DFT (LDA) run on MgZn3SSe3 in Pm, +2% biaxial strain in the (001) plane finished: volume = 22.0 Å^3/atom